According to r2SCAN+rVV10, KSc(SO4)2 (No. 12) has a volume of 14.3 Å³ per atom.
At the r2SCAN+U level, Cd3CoFe8O16 (No. 115) shows a volume of 11.6 Å³ per atom.
According to r2SCAN, CuMg2AlSe4 (No. 82) has a volume of 23.9 Å³ per atom.
According to r2SCAN+U, 8H-Ba2CrTaO6 has a volume of 13.5 Å³ per atom.